Calculated properties

Compound & Space group & Case & Method & Remark & Result & observed \\
\hline
Cs$_{4}$In$_{3}$AlSi$_{2}$P$_{8}$ & #18 & - & r2SCAN+rVV10 & - & magnetic moment 0.0 μB per atom & - \\
TlSbO3 & Fd-3m & - & HSE06 & - & theoretical band gap 0.8 eV & - \\
CdZn$_{2}$Sn$_{3}$N$_{6}$ & #82 & - & the study of doping limits (r2SCAN+rVV10, against HSE06's band edges) & - & p-type doping limit above the valence-band top 1.49 eV; n-type doping limit below the conduction-band bottom -1.63 eV & - \\
GaNbO$_{4}$ & #12 & - & HSE06 & - & static dielectric constant 15 & - \\
Co6Pt18BP3 & P4/mmm & - & r2SCAN & - & shear modulus 83 GPa; Young's modulus 222 GPa & - \\
Mo$_{3}$Sb$_{5}$Te$_{2}$ & #139 & - & HSE06 & - & theoretical least direct gap 1.33 eV; theoretical band gap with spin-orbit coupling 1.12 eV & - \\
InAs$_{2}$O$_{6}$ & #9 & - & HSE06 & - & magnetic moment 0.0 μB per atom & - \\
MgS & #216 & - & r2SCANh & - & theoretical least direct gap 4.73 eV; density 2.07 g/cm³; energy above competing phases 32 meV/atom & MgS (cubic, Fm-3m): density 2.68 g/cm³ (298 K) \\
TaIr$_{5}$Ga$_{2}$ & #139 & - & r2SCAN & - & volume 14 Å³ per atom & - \\
MgTl$_{2}$SiP$_{4}$ & #121 & - & r2SCAN & - & magnetic moment 0.0 μB per atom & - \\
Ni$_{8}$Cr$_{2}$O$_{11}$ & #2 & (1 0 1)-oriented surface & r2SCAN+U & - & surface energy 1.9 J/m² & - \\
ZnSbO3F & P-1 & - & r2SCAN+rVV10 & - & formation energy -1.9 eV per atom & - \\
ZrSn$_{2}$O$_{4}$ & #14 & - & r2SCAN+rVV10 & - & shear modulus 44 GPa; Young's modulus 106 GPa & - \\
Fe$_{2}$MnSn & #63 & - & r2SCAN & - & formation energy 0.0 eV per atom & - \\
Ti$_{5}$V$_{4}$C$_{6}$ & #12 & (0 0 1)-oriented surface & r2SCAN & - & work function 4.6 eV & - \\
AcAsSe & #62 & - & r2SCAN & - & volume 29 Å³ per atom & - \\
LaZn3N3 & P63/mmc & - & r2SCAN & - & volume 13 Å³ per atom & - \\
CsMo(SO$_{4}$)$_{2}$ & #147 & - & r2SCAN+U & - & density 3.66 g/cm³; energy above competing phases -77 meV/atom & - \\
Zr$_{2}$SiAs$_{3}$ & #115 & - & r2SCAN & - & theoretical band gap 0.0 eV & - \\
TlPd$_{2}$GaSe$_{4}$ & #129 & - & HSE06 & - & magnetic moment 0.0 μB per atom & - \\
Rb$_{2}$CaSnO$_{4}$ & #82 & (1 0 0)-oriented surface & RPBE & relaxed again to a volume 9% larger than its try's & adsorption energy of H by RPBE -0.15 eV & - \\
Zr$_{2}$Rh$_{3}$Ir$_{3}$Au$_{4}$ & #164 & - & r2SCAN & - & density 15.97 g/cm³; cohesive energy 5.72 eV/atom; states at Fermi level 0.556 per eV per atom & - \\
Ba2Gd5Sb3Te4 & R-3m & - & r2SCAN & - & volume 34 Å³ per atom & - \\
Cu$_{3}$Ta$_{7}$O$_{19}$ & #176 & - & r2SCAN & - & density 8.61 g/cm³; cohesive energy 6.86 eV/atom & - \\
Tl$_{15}$Sr$_{16}$AuBr$_{32}$Cl$_{16}$ & #3 & - & r2SCAN+rVV10 & - & density 4.89 g/cm³; energy above competing phases 67 meV/atom; cohesive energy 3.66 eV/atom & - \\
Co$_{3}$IrGe$_{6}$Te$_{2}$ & #1 & - & r2SCAN & the magnetic order is undecided & magnetic moment 0.1 μB per atom & - \\
ordered Ge$_{0.125}$Si$_{0.875}$C & #160 & - & r2SCAN & - & bulk modulus 217 GPa & - \\
Ca$_{6}$La$_{5}$InGa$_{18}$O$_{6}$S$_{36}$ & #1 & - & HSE06 & - & density 3.75 g/cm³ & - \\
CaSn2Te3 & Cmmm & - & r2SCAN & - & density 5.53 g/cm³; energy above competing phases 89 meV/atom; cohesive energy 3.29 eV/atom; states at Fermi level 0.07 per eV per atom & - \\
WSi2N4 & P63/mmc & - & r2SCAN+rVV10 & - & formation energy -1.2 eV per atom & - \\
MoFe$_{42}$Si$_{13}$As$_{2}$ & #107 & (0 0 1)-oriented surface, slab: large & r2SCAN & - & adsorption energy of H by r2SCAN -0.41 eV; adsorption energy of S by r2SCAN -0.94 eV; adsorption energy of H less that of S by r2SCAN 0.53 eV & - \\
Sr$_{2}$NiIrO$_{6}$ & #31 & - & r2SCAN+U & - & formation energy -2.0 eV per atom & - \\